Calculations on a hydroxyl's O at interstitial H (charge +1) in amorphous InGaZnO4 (cooled at 270 K/ps) with r2SCAN with a full core hole (remark: such values missed their lab check; a learned potential made the glass; some sites include a lasting rearrangement of the glass) yield a 1σ scatter of the O K-edge XAS center-of-gravity shift over 16 sites of 0.31 eV, a ⟨ΔE_centroid⟩ (O K-edge XAS, same atom with defect minus without, mean over the 3 sites bonded to 2 In and 1 Zn) of 0.98 eV, a ⟨ΔE_centroid⟩ (O K-edge XAS, same atom with defect minus without, mean over the 3 sites bonded to 1 In and 1 Ga) of 1.07 eV and a shift of the centroid of the O K-edge absorption (relative to the same atom without the defect, mean over the 3 sites where it's bonded to 1 In, 1 Ga and 1 Zn) of 1.24 eV.